Relaxed structures from a DFT study of acetylacetone (enol) adsorbed on bare tetragonal SrTiO3(001), TiO2-ended

They can include metastable forms and reference structures, such as a clean host or a free molecule. Learned potentials proposed many of the starting structures, and made any amorphous part.

A slab (C5H8O66Sr16Ti24), relaxed in r2SCAN+rVV10 with the first 40 atoms held:
119
Lattice="11.0046 0 0 0 11.0046 0 0 0 29" pbc="T T F"
O 1.368 1.44 5.019
O 4.113 1.425 5.011
O 6.871 1.44 5.019
O 9.615 1.425 5.011
O 1.376 4.192 5.007
O 4.133 4.176 5
O 6.878 4.192 5.007
O 9.636 4.176 5
O 1.368 6.943 5.019
O 4.113 6.928 5.011
O 6.871 6.943 5.019
O 9.615 6.928 5.011
O 1.376 9.694 5.007
O 4.133 9.679 5
O 6.878 9.694 5.007
O 9.636 9.679 5
Ti 2.747 2.672 5.094
Ti 8.249 2.672 5.094
Ti 5.495 5.42 5.092
Ti 10.997 5.42 5.092
Ti 2.747 8.175 5.094
Ti 8.249 8.175 5.094
Ti 5.495 10.922 5.092
Ti 10.997 10.922 5.092
Sr -0.001 2.709 6.84
Sr 5.502 2.709 6.84
Sr 2.739 5.46 6.839
Sr 8.241 5.46 6.839
Sr -0.001 8.211 6.84
Sr 5.502 8.211 6.84
Sr 2.739 10.963 6.839
Sr 8.241 10.963 6.839
O 5.492 0.015 6.94
O 10.994 0.015 6.94
O 2.755 2.787 6.94
O 8.258 2.787 6.94
O 5.492 5.518 6.94
O 10.994 5.518 6.94
O 2.755 8.29 6.94
O 8.258 8.29 6.94
O 4.022 4.272 8.841
O 6.784 9.535 8.844
O 6.988 1.307 8.903
O 4.237 1.496 8.932
O 9.743 1.511 8.87
Ti 8.259 2.679 8.885
O 1.258 4.06 8.883
O 6.773 4.057 8.911
O 9.516 4.271 8.878
Ti 5.472 5.421 8.885
Ti 10.98 5.433 8.881
O 1.477 6.808 8.898
O 6.97 6.797 8.946
O 4.232 7.013 8.914
O 9.725 7.017 8.897
Ti 2.752 8.187 8.886
Ti 8.228 8.2 8.883
O 1.265 9.558 8.89
O 4.012 9.752 8.892
O 9.518 9.765 8.894
Ti 5.473 10.942 8.93
Ti 10.977 10.933 8.884
O 1.476 1.31 8.96
Ti 2.751 2.702 8.974
O 8.343 2.765 10.826
O 10.998 5.505 10.845
O 5.579 10.894 10.826
Sr 5.481 2.723 10.925
Sr 10.998 2.736 10.921
O 2.821 2.913 10.855
O 5.401 5.403 10.891
Sr 2.701 5.491 10.924
Sr 8.258 5.489 10.901
Sr 10.978 8.218 10.912
O 2.747 8.28 10.852
Sr 5.474 8.287 10.923
O 8.259 8.295 10.86
Sr 2.715 10.97 10.9
Sr 8.19 10.998 10.919
O 10.96 10.974 10.857
O 4.119 1.319 12.455
O 1.361 1.364 12.73
O 6.906 1.4 12.657
Ti 8.18 2.755 12.664
O 6.997 4.152 12.702
Ti 10.921 5.481 12.694
Ti 5.535 5.621 12.7
Ti 2.653 8.25 12.693
Ti 8.221 8.314 12.694
Ti 10.9 10.979 12.686
Ti 5.371 0.015 12.765
O 9.648 1.312 12.817
O 1.461 4.146 12.762
O 9.727 4.08 12.797
O 4.149 6.843 12.757
O 9.644 6.83 12.774
O 1.406 6.893 12.78
O 6.89 6.871 12.766
O 1.425 9.638 12.794
O 4.185 9.618 12.801
O 6.953 9.614 12.836
O 9.682 9.565 12.82
Ti 2.583 2.668 12.861
O 4.381 4.086 13.307
H 4.202 1.271 14.72
O 3.264 2.627 14.655
C 4.252 3.629 14.682
O 5.085 0.8 14.844
H 7.696 0.664 15.067
H 2.848 5.195 15.066
C 5.558 3.093 15.224
C 5.922 1.809 15.293
C 3.759 4.802 15.518
H 4.508 5.6 15.549
H 6.258 3.826 15.609
C 7.202 1.28 15.826
H 7.869 2.09 16.12
H 3.561 4.473 16.538
H 7.019 0.643 16.695

A slab (C5H8O66Sr16Ti24), relaxed in r2SCAN+rVV10 with the first 40 atoms held:
119
Lattice="11.0046 0 0 0 11.0046 0 0 0 29" pbc="T T F"
O 1.368 1.44 5.019
O 4.113 1.425 5.011
O 6.871 1.44 5.019
O 9.615 1.425 5.011
O 1.376 4.192 5.007
O 4.133 4.176 5
O 6.878 4.192 5.007
O 9.636 4.176 5
O 1.368 6.943 5.019
O 4.113 6.928 5.011
O 6.871 6.943 5.019
O 9.615 6.928 5.011
O 1.376 9.694 5.007
O 4.133 9.679 5
O 6.878 9.694 5.007
O 9.636 9.679 5
Ti 2.747 2.672 5.094
Ti 8.249 2.672 5.094
Ti 5.495 5.42 5.092
Ti 10.997 5.42 5.092
Ti 2.747 8.175 5.094
Ti 8.249 8.175 5.094
Ti 5.495 10.922 5.092
Ti 10.997 10.922 5.092
Sr -0.001 2.709 6.84
Sr 5.502 2.709 6.84
Sr 2.739 5.46 6.839
Sr 8.241 5.46 6.839
Sr -0.001 8.211 6.84
Sr 5.502 8.211 6.84
Sr 2.739 10.963 6.839
Sr 8.241 10.963 6.839
O 5.492 0.015 6.94
O 10.994 0.015 6.94
O 2.755 2.787 6.94
O 8.258 2.787 6.94
O 5.492 5.518 6.94
O 10.994 5.518 6.94
O 2.755 8.29 6.94
O 8.258 8.29 6.94
O 1.496 1.296 8.891
O 6.989 1.291 8.887
O 4.246 1.532 8.896
O 9.738 1.519 8.935
Ti 2.748 2.674 8.887
Ti 8.24 2.678 8.915
O 1.256 4.043 8.887
O 6.75 4.047 8.866
O 4.005 4.287 8.903
O 9.511 4.279 8.909
Ti 5.48 5.429 8.885
Ti 10.983 5.421 8.886
O 1.499 6.79 8.885
O 6.996 6.794 8.882
O 4.247 7.033 8.909
O 9.748 7.028 8.897
Ti 2.735 8.185 8.887
Ti 8.253 8.175 8.889
O 1.264 9.528 8.857
O 6.755 9.544 8.899
O 4.006 9.785 8.909
O 9.505 9.771 8.913
Ti 5.478 10.927 8.889
Ti 10.985 10.922 8.934
O 2.774 2.79 10.842
O 8.188 2.822 10.845
O 0.027 5.527 10.846
O 0.082 10.942 10.842
O 5.51 0.014 10.856
Sr 5.481 2.734 10.934
Sr 10.977 2.713 10.938
Sr 2.726 5.493 10.932
O 5.541 5.504 10.859
Sr 8.227 5.474 10.948
Sr 5.473 8.237 10.937
O 8.247 8.244 10.857
Sr 10.981 8.245 10.944
O 2.745 8.28 10.854
Sr 8.226 10.984 10.932
Sr 2.703 10.987 10.958
O 9.645 1.331 12.555
O 1.417 1.425 12.749
Ti 8.149 2.749 12.73
Ti 2.682 2.757 12.677
Ti 5.422 5.502 12.697
Ti 10.946 5.495 12.68
Ti 8.167 8.233 12.696
Ti 2.671 8.254 12.697
Ti 5.425 10.995 12.693
O 4.16 1.364 12.802
O 6.912 1.387 12.793
O 4.204 4.12 12.79
O 9.715 4.11 12.767
O 1.453 4.16 12.81
O 1.416 6.9 12.791
O 4.167 6.867 12.775
O 6.917 6.885 12.816
O 9.666 6.857 12.805
O 1.451 9.645 12.825
O 4.191 9.621 12.801
O 6.94 9.636 12.797
O 9.686 9.61 12.774
Ti 10.898 10.972 12.773
O 6.952 4.144 12.852
H 9.355 1.393 14.72
H 2.293 0.305 14.904
O 10.738 0.468 14.882
O 8.887 2.259 14.934
H 8.852 4.849 15.005
C 0.503 1.297 15.453
C 9.776 3.033 15.556
C 1.904 0.879 15.746
C 0.033 2.58 15.846
C 9.257 4.373 15.903
H 2.553 1.727 15.967
H 0.713 3.255 16.347
H 10.031 4.998 16.342
H 1.886 0.225 16.624
H 8.432 4.266 16.613

A slab (C5H8O66Sr16Ti24), relaxed in r2SCAN+rVV10 with the first 40 atoms held:
119
Lattice="11.0046 0 0 0 11.0046 0 0 0 29" pbc="T T F"
O 1.368 1.44 5.019
O 4.113 1.425 5.011
O 6.871 1.44 5.019
O 9.615 1.425 5.011
O 1.376 4.192 5.007
O 4.133 4.176 5
O 6.878 4.192 5.007
O 9.636 4.176 5
O 1.368 6.943 5.019
O 4.113 6.928 5.011
O 6.871 6.943 5.019
O 9.615 6.928 5.011
O 1.376 9.694 5.007
O 4.133 9.679 5
O 6.878 9.694 5.007
O 9.636 9.679 5
Ti 2.747 2.672 5.094
Ti 8.249 2.672 5.094
Ti 5.495 5.42 5.092
Ti 10.997 5.42 5.092
Ti 2.747 8.175 5.094
Ti 8.249 8.175 5.094
Ti 5.495 10.922 5.092
Ti 10.997 10.922 5.092
Sr -0.001 2.709 6.84
Sr 5.502 2.709 6.84
Sr 2.739 5.46 6.839
Sr 8.241 5.46 6.839
Sr -0.001 8.211 6.84
Sr 5.502 8.211 6.84
Sr 2.739 10.963 6.839
Sr 8.241 10.963 6.839
O 5.492 0.015 6.94
O 10.994 0.015 6.94
O 2.755 2.787 6.94
O 8.258 2.787 6.94
O 5.492 5.518 6.94
O 10.994 5.518 6.94
O 2.755 8.29 6.94
O 8.258 8.29 6.94
O 1.498 1.292 8.904
O 6.999 1.291 8.887
O 4.248 1.532 8.892
O 9.752 1.53 8.895
Ti 2.752 2.681 8.887
Ti 8.248 2.672 8.887
O 1.255 4.035 8.89
O 6.759 4.039 8.898
O 3.993 4.277 8.874
O 9.508 4.277 8.9
Ti 5.475 5.422 8.913
Ti 10.976 5.423 8.886
O 1.496 6.79 8.887
O 6.988 6.797 8.933
O 4.24 7.032 8.897
O 9.752 7.022 8.898
Ti 2.74 8.174 8.889
Ti 8.256 8.183 8.938
O 1.257 9.543 8.896
O 6.752 9.551 8.901
O 4.003 9.785 8.91
O 9.511 9.793 8.872
Ti 5.476 10.928 8.89
Ti 10.979 10.925 8.887
O 8.27 2.751 10.848
O 0.033 5.489 10.844
O 8.33 8.335 10.84
O 5.505 0.034 10.855
Sr 10.986 2.722 10.933
O 2.784 2.778 10.859
O 5.442 5.447 10.85
Sr 2.724 5.479 10.934
Sr 8.216 5.492 10.943
Sr 5.481 8.23 10.928
O 2.749 8.263 10.856
O 0.001 10.999 10.854
Sr 2.715 10.98 10.939
Sr 8.224 10.973 10.941
Sr 5.483 2.742 10.95
Sr 10.962 8.229 10.956
O 6.903 6.917 12.556
Ti 5.415 0.005 12.693
Ti 2.67 2.739 12.699
Ti 8.194 2.741 12.683
Ti 5.398 5.489 12.734
Ti 10.934 5.482 12.679
O 9.669 6.828 12.748
Ti 2.673 8.248 12.694
Ti 10.925 10.988 12.697
O 1.418 1.387 12.774
O 4.166 1.368 12.812
O 6.918 1.394 12.808
O 9.669 1.354 12.79
O 1.452 4.133 12.8
O 6.961 4.14 12.783
O 9.707 4.094 12.802
O 1.411 6.891 12.806
O 4.162 6.868 12.791
Ti 8.147 8.269 12.771
O 1.439 9.638 12.81
O 4.191 9.623 12.787
O 6.933 9.643 12.777
O 9.706 9.611 12.816
O 4.201 4.109 12.854
H 6.6 6.863 14.721
O 6.128 6 14.936
O 7.991 7.783 14.886
H 10.552 7.928 14.911
H 6.085 3.409 15.018
C 8.753 6.949 15.461
C 7.01 5.224 15.566
C 10.158 7.355 15.752
C 6.482 3.889 15.918
C 8.273 5.671 15.859
H 10.8 6.501 15.97
H 7.251 3.264 16.367
H 8.945 4.995 16.367
H 5.652 4.003 16.62
H 10.148 8.008 16.632

A slab (C5H8O66Sr16Ti24), relaxed in r2SCAN+rVV10 with the first 40 atoms held:
119
Lattice="11.0046 0 0 0 11.0046 0 0 0 29" pbc="T T F"
O 1.368 1.44 5.019
O 4.113 1.425 5.011
O 6.871 1.44 5.019
O 9.615 1.425 5.011
O 1.376 4.192 5.007
O 4.133 4.176 5
O 6.878 4.192 5.007
O 9.636 4.176 5
O 1.368 6.943 5.019
O 4.113 6.928 5.011
O 6.871 6.943 5.019
O 9.615 6.928 5.011
O 1.376 9.694 5.007
O 4.133 9.679 5
O 6.878 9.694 5.007
O 9.636 9.679 5
Ti 2.747 2.672 5.094
Ti 8.249 2.672 5.094
Ti 5.495 5.42 5.092
Ti 10.997 5.42 5.092
Ti 2.747 8.175 5.094
Ti 8.249 8.175 5.094
Ti 5.495 10.922 5.092
Ti 10.997 10.922 5.092
Sr -0.001 2.709 6.84
Sr 5.502 2.709 6.84
Sr 2.739 5.46 6.839
Sr 8.241 5.46 6.839
Sr -0.001 8.211 6.84
Sr 5.502 8.211 6.84
Sr 2.739 10.963 6.839
Sr 8.241 10.963 6.839
O 5.492 0.015 6.94
O 10.994 0.015 6.94
O 2.755 2.787 6.94
O 8.258 2.787 6.94
O 5.492 5.518 6.94
O 10.994 5.518 6.94
O 2.755 8.29 6.94
O 8.258 8.29 6.94
O 6.774 9.544 8.828
O 1.492 1.303 8.855
O 6.969 1.298 8.932
O 9.744 1.499 8.892
Ti 2.744 2.67 8.884
O 1.262 4.054 8.89
O 6.76 4.059 8.895
O 4.012 4.265 8.894
O 9.522 4.283 8.86
Ti 5.481 5.424 8.881
Ti 10.988 5.416 8.884
O 1.472 6.811 8.9
O 6.978 6.802 8.892
O 4.226 7.016 8.897
Ti 2.755 8.197 8.88
Ti 8.234 8.18 8.895
O 1.269 9.553 8.889
O 4.005 9.76 8.883
O 9.529 9.761 8.936
Ti 5.508 10.917 8.934
Ti 10.98 10.936 8.885
O 4.225 1.504 8.958
Ti 8.26 2.684 8.966
O 9.716 7.026 8.951
O 0.088 0.071 10.834
O 2.707 2.803 10.85
O 8.334 2.836 10.82
O 5.48 5.529 10.844
Sr 5.511 2.75 10.89
Sr 8.232 5.407 10.936
O -0.001 5.491 10.86
Sr 2.737 5.483 10.914
Sr 0.023 8.207 10.892
Sr 5.459 8.207 10.916
O 2.757 8.29 10.857
O 8.109 8.357 10.881
O 5.551 10.831 10.87
Sr 2.738 10.97 10.901
Sr 8.249 11 10.927
Sr 10.939 2.705 10.951
O 6.88 1.425 12.424
O 9.721 9.616 12.604
O 4.129 1.404 12.72
Ti 2.658 2.758 12.675
O 6.872 4.19 12.75
Ti 5.492 5.425 12.684
Ti 10.963 5.415 12.694
Ti 8.278 8.142 12.694
Ti 2.73 8.166 12.701
Ti 0.011 10.903 12.668
Ti 5.348 0.052 12.778
O 9.61 1.363 12.782
O 1.389 1.46 12.81
O 1.407 4.197 12.804
O 4.145 4.155 12.797
O 9.667 4.155 12.817
O 1.36 6.949 12.776
O 4.105 6.912 12.783
O 9.607 6.895 12.753
O 6.859 6.968 12.777
O 4.202 9.649 12.84
O 1.435 9.712 12.796
Ti 8.193 2.601 12.892
O 7.07 9.777 13.279
H 8.681 0.343 14.601
O 7.661 2.135 14.741
C 7.174 10.152 14.684
H 5.24 3.269 14.858
C 6.192 0.279 14.971
O 8.489 10.487 15.009
C 6.528 1.619 15.11
H 5.843 8.546 15.222
H 7.564 8.141 15.35
C 6.821 8.928 15.516
H 5.276 10.984 15.476
C 5.535 2.592 15.665
H 4.649 2.101 16.063
H 6.012 3.188 16.445
H 6.832 9.177 16.577

A slab (C5H8O66Sr16Ti24), relaxed in r2SCAN+rVV10 with the first 40 atoms held:
119
Lattice="11.0046 0 0 0 11.0046 0 0 0 29" pbc="T T F"
O 1.368 1.44 5.019
O 4.113 1.425 5.011
O 6.871 1.44 5.019
O 9.615 1.425 5.011
O 1.376 4.192 5.007
O 4.133 4.176 5
O 6.878 4.192 5.007
O 9.636 4.176 5
O 1.368 6.943 5.019
O 4.113 6.928 5.011
O 6.871 6.943 5.019
O 9.615 6.928 5.011
O 1.376 9.694 5.007
O 4.133 9.679 5
O 6.878 9.694 5.007
O 9.636 9.679 5
Ti 2.747 2.672 5.094
Ti 8.249 2.672 5.094
Ti 5.495 5.42 5.092
Ti 10.997 5.42 5.092
Ti 2.747 8.175 5.094
Ti 8.249 8.175 5.094
Ti 5.495 10.922 5.092
Ti 10.997 10.922 5.092
Sr -0.001 2.709 6.84
Sr 5.502 2.709 6.84
Sr 2.739 5.46 6.839
Sr 8.241 5.46 6.839
Sr -0.001 8.211 6.84
Sr 5.502 8.211 6.84
Sr 2.739 10.963 6.839
Sr 8.241 10.963 6.839
O 5.492 0.015 6.94
O 10.994 0.015 6.94
O 2.755 2.787 6.94
O 8.258 2.787 6.94
O 5.492 5.518 6.94
O 10.994 5.518 6.94
O 2.755 8.29 6.94
O 8.258 8.29 6.94
O 1.484 1.285 8.886
O 6.994 1.296 8.883
O 4.252 1.512 8.88
O 9.741 1.522 8.9
Ti 8.263 2.675 8.887
O 6.759 4.049 8.905
O 4.01 4.273 8.913
O 9.498 4.271 8.903
Ti 5.474 5.418 8.885
O 1.486 6.801 8.894
O 6.987 6.807 8.88
O 4.239 7.024 8.875
O 9.731 7.037 8.882
Ti 2.748 8.163 8.884
Ti 8.251 8.178 8.876
O 1.26 9.549 8.903
O 6.764 9.555 8.895
O 4.017 9.774 8.902
O 9.512 9.781 8.903
Ti 5.479 10.934 8.876
Ti 10.994 10.93 8.886
Ti 2.75 2.669 8.955
O 1.259 4.046 8.951
Ti 10.979 5.425 8.956
O 5.519 5.561 10.835
O 2.778 8.284 10.835
O 5.52 0.023 10.856
O 11 0.016 10.853
O 2.803 2.699 10.863
Sr 5.492 2.712 10.924
O 8.24 2.757 10.852
Sr 8.212 5.46 10.906
O 10.94 5.577 10.86
Sr 5.473 8.205 10.891
Sr 10.994 8.216 10.918
O 8.241 8.285 10.853
Sr 2.729 10.953 10.916
Sr 8.254 10.985 10.906
Sr 0.009 2.729 10.973
Sr 2.696 5.427 10.966
O 1.339 4.12 12.612
Ti 8.234 2.666 12.693
O 4.153 4.161 12.709
Ti 5.477 5.424 12.672
O 1.386 6.934 12.716
Ti 2.736 8.163 12.674
Ti 8.159 8.247 12.681
Ti 5.494 10.917 12.683
Ti 10.992 10.915 12.691
O 1.416 1.379 12.771
O 4.18 1.375 12.831
O 6.887 1.423 12.801
O 9.641 1.435 12.789
Ti 2.811 2.555 12.835
O 6.872 4.184 12.783
O 9.597 4.199 12.765
Ti 10.794 5.568 12.833
O 4.124 6.914 12.793
O 6.884 6.948 12.784
O 9.613 6.955 12.82
O 1.386 9.666 12.787
O 4.166 9.665 12.772
O 6.915 9.686 12.807
O 9.645 9.671 12.788
H 1.273 4.034 13.582
O 2.493 3.178 14.752
O 0.39 5.274 14.753
H 5.051 3.432 15.126
H 0.667 7.839 15.12
C 3.059 4.051 15.491
C 1.262 5.842 15.492
C 2.49 5.277 15.87
C 4.429 3.697 15.986
C 0.904 7.212 15.986
H 3.1 5.889 16.521
H 4.356 2.8 16.607
H 4.897 4.494 16.56
H 10.994 7.143 16.58
H 1.688 7.672 16.582

A slab (C5H8O66Sr16Ti24), relaxed in r2SCAN+rVV10 with the first 40 atoms held:
119
Lattice="11.0046 0 0 0 11.0046 0 0 0 29" pbc="T T F"
O 1.368 1.44 5.019
O 4.113 1.425 5.011
O 6.871 1.44 5.019
O 9.615 1.425 5.011
O 1.376 4.192 5.007
O 4.133 4.176 5
O 6.878 4.192 5.007
O 9.636 4.176 5
O 1.368 6.943 5.019
O 4.113 6.928 5.011
O 6.871 6.943 5.019
O 9.615 6.928 5.011
O 1.376 9.694 5.007
O 4.133 9.679 5
O 6.878 9.694 5.007
O 9.636 9.679 5
Ti 2.747 2.672 5.094
Ti 8.249 2.672 5.094
Ti 5.495 5.42 5.092
Ti 10.997 5.42 5.092
Ti 2.747 8.175 5.094
Ti 8.249 8.175 5.094
Ti 5.495 10.922 5.092
Ti 10.997 10.922 5.092
Sr -0.001 2.709 6.84
Sr 5.502 2.709 6.84
Sr 2.739 5.46 6.839
Sr 8.241 5.46 6.839
Sr -0.001 8.211 6.84
Sr 5.502 8.211 6.84
Sr 2.739 10.963 6.839
Sr 8.241 10.963 6.839
O 5.492 0.015 6.94
O 10.994 0.015 6.94
O 2.755 2.787 6.94
O 8.258 2.787 6.94
O 5.492 5.518 6.94
O 10.994 5.518 6.94
O 2.755 8.29 6.94
O 8.258 8.29 6.94
O 6.979 1.305 8.891
O 4.242 1.499 8.894
O 9.719 1.516 8.903
Ti 8.237 2.688 8.88
O 1.263 4.055 8.909
O 6.773 4.056 8.888
O 4.027 4.277 8.865
O 9.518 4.266 8.908
Ti 5.473 5.444 8.879
Ti 10.984 5.436 8.886
O 1.49 6.789 8.885
O 6.984 6.804 8.925
O 4.249 7.014 8.888
O 9.736 7.014 8.897
Ti 2.733 8.183 8.885
Ti 8.262 8.207 8.877
O 1.281 9.538 8.905
O 6.77 9.549 8.889
O 4.025 9.757 8.906
O 9.5 9.754 8.86
Ti 5.47 10.94 8.877
O 1.476 1.307 8.958
Ti 2.749 2.696 8.976
Ti 10.979 10.938 8.962
O 2.789 8.213 10.84
O 10.922 10.925 10.832
O 5.533 10.995 10.844
Sr 8.242 0.005 10.912
Sr 5.459 2.725 10.884
Sr 10.965 2.736 10.899
O 8.223 2.78 10.854
O 2.88 2.854 10.858
O 5.475 5.446 10.881
O -0.001 5.526 10.852
Sr 2.72 5.465 10.934
Sr 8.243 5.497 10.903
Sr 5.487 8.265 10.885
O 8.28 8.284 10.855
Sr 10.994 8.269 10.943
Sr 2.706 10.978 10.912
O 1.352 1.371 12.454
O 9.63 1.341 12.748
Ti 8.161 2.769 12.69
Ti 10.916 5.516 12.689
Ti 5.547 5.635 12.706
Ti 2.673 8.254 12.678
Ti 8.243 8.335 12.683
O 1.455 9.604 12.715
Ti 5.419 10.995 12.677
O 4.152 1.323 12.755
O 6.89 1.396 12.81
O 1.456 4.116 12.758
O 6.935 4.135 12.844
O 9.696 4.098 12.774
O 4.142 6.779 12.796
O 9.645 6.846 12.798
O 1.401 6.873 12.796
O 6.9 6.884 12.76
O 4.208 9.57 12.777
O 6.947 9.627 12.796
O 9.676 9.583 12.809
Ti 10.895 0.048 12.855
Ti 2.541 2.667 12.876
O 4.311 4.009 13.127
H 4.923 3.352 13.49
O 0.364 0.208 14.756
O 2.461 2.26 14.812
H 0.573 8.644 15.074
H 5.048 1.803 15.327
C 1.204 10.618 15.506
C 2.985 1.398 15.585
C 2.416 0.165 15.938
C 0.817 9.241 15.957
C 4.329 1.76 16.151
H 1.592 8.751 16.544
H 4.279 2.764 16.575
H 10.907 9.31 16.552
H 2.999 10.559 16.613
H 4.683 1.056 16.901
